Computed values

- tetragonal magnesium indium aluminum telluride MgInAlTe₄ [I4̄], uniaxial strain ∥ [100]: +2%: DFT-r2SCAN static relative permittivity 9.4
- hexagonal CrRh₂ intermetallic [P6₃/mmc], +2% biaxial strain in (112̄0), no Poisson relaxation: PBEsol+DMFT maximum long-time d-shell magnetic moment in the paramagnetic phase 0.394 Bohr magnetons, maximum instantaneous local moment of a d shell 2.146 Bohr magnetons, m*/m_band 1.312
- WV2TaC4 [R3m]: BLYP N(E) within ~0.2 eV of E_F 0.444 states/eV per atom
- monoclinic BiSbV₂O₈ [P2], +4.5% biaxial strain in (100), no Poisson relaxation: DFT-r2SCAN lowest ω_opt(Γ) (< 0 if imaginary) -90.41 cm^-1, orientationally averaged electronic relative permittivity ε_r,∞ 4.069, long-wavelength index of refraction (isotropic average) 2.017
- monoclinic BaIr₂Cu intermetallic [Cm]: DFT-r2SCAN a 7.554 angstrom, b-axis lattice constant 4.359 angstrom, lattice parameter c 6.070 angstrom, volumetric mass density 10.68 g cm⁻³, ⟨d_NN⟩ 2.653 angstrom, mean Ir–neighbor distance (6 nearest neighbors) 2.546 angstrom
- Zr3V3SiAs2 [P-62m], on the lattice of Zr3Ti3SiAs2: DFT-r2SCAN magnetic moment 0.48 μB/atom
- Na3O4F [I4/mmm]: DFT-PBEsol (remark: without LO-TO splitting) highest-frequency Γ mode without LO–TO splitting 1189 cm^-1
- cubic ordered MgTe₀.₂₅Se₀.₇₅ [Pm3̄m], +1% equibiaxial strain in (111): PET-OMat-S (machine-learned potential) volume 22.8 Å³/atom
- tetragonal titanium iridium cobalt germanide TiIrCoGe [I4̄m2], uniaxial strain ∥ [001]: -1%: DFT-PBEsol volume 13.1 Å³/atom
- tetragonal cadmium zinc lead antimonide CdZnPb₂Sb₄ [I4̄]: PET-OMAD-S (machine-learned potential) lowest ω_opt(Γ) (< 0 if imaginary) 32.58 cm^-1
- triclinic Ag₂GaBSeS₃ [P1]: DFT-r2SCAN heat of formation -0.46 eV atom⁻¹
- orthorhombic Ti₃Fe intermetallic [Immm]: DFT-HSE06 N(E) within ~0.2 eV of E_F 0.706 states/eV per atom, mean carrier speed at the Fermi energy 2.748 10⁵ m/s
- Ag2SbAlS4 [I-4]: DFT-HSE06 heat of formation -0.45 eV atom⁻¹
- L10 VIr, +1% biaxial strain in (100), no Poisson relaxation: DFT-PBEsol N(E) within ~0.2 eV of E_F 1.107 states/eV per atom, mean carrier speed at the Fermi energy 4.434 10⁵ m/s, strain energy E_s 5.956 meV per atom, average in-plane normal stress (+ tensile, − compressive) 6.835 GPa
- In4Al2NSbAs4 [Pm], +1.5% uniaxial strain along [100]: DFT-r2SCAN strain energy E_s 1.501 meV per atom, tension-positive uniaxial stress 1.299 GPa
- NiCu2 [C2/m]: r2SCAN+rVV10 calculated VBM–CBM gap 0.00 eV